Simulation summary

r2SCAN gives a Rh-for-Zr substitution in monoclinic ZrO2 in P2_1/c (charge state -1) a Bader charge of O (mean over 2 atoms 2.0 Å from the defect's centre) of -1.15 e, a Bader charge of O (mean over 2 atoms 2.1 Å from the defect's centre) of -1.23 e, a Bader charge of O (mean over 2 atoms 2.2 Å from the defect's centre) of -1.27 e, a Bader charge of O (one atom 2.9 Å from the defect's centre) of -1.30 e, a Bader charge of Zr (one atom 3.1 Å from the defect's centre) of 2.65 e and a Bader charge of Zr (one atom 3.3 Å from the defect's centre) of 2.65 e.
B2GP-PLYP-D3(BJ)//ωB97X-D3(BJ) gives the gas-phase dissociative ionization e⁻ + SiH(NEt2) → SiH + NEt2⁺ (rearranged) + 2 e⁻ (remark: not checked against measurements) a thermochemical threshold energy at 0 K of 9.10 eV.
PBE0-D3(BJ) gives the gas-phase reaction IrCp(C2H4)(CO) → IrCp(CO) + C2H4 (remark: not checked against measurements; a ground state's spin is unsure) a bond dissociation enthalpy at 298 K of 257.9 kJ/mol and a reaction entropy at 298 K and 1 bar of 181 J/(mol K).
optB88-vdW on rev-vdW-DF2 geometries predicts that an ordered monolayer of the alkyne C14H26 (R-C≡CH → RCC* + ½ H2, R = dodecyl) on clean copper (111) surface (remark: this kind of calculation missed its lab check) has a packing density with the lowest energy per molecule (out of 3.64, 4.55 and 5.21) of 4.55 molecules/nm².